Calculated properties

Crystal & System & Functional & Computed VBM–CBM gap [eV] \\
\hline
Sn2In & slab model of the (001) surface, approximately 7 Å thick, with Si on the outermost Sn sites & HSE & 0.00 \\